{"formula": "MgHgS2", "sg": "No. 160", "xc": "DFT-r2SCAN", "a-axis lattice constant [Å]": 4.108, "length of lattice vector c [Å]": 19.95, "mass per unit volume [g/cc]": 4.939, "⟨d_NN⟩ [Å]": 2.481, "average distance between Mg and its 4 nearest neighbours [Å]": 2.467}
{"formula": "TiNb3Li4", "sg": "No. 229", "xc": "DFT-PBEsol", "B_0 [GPa]": 87}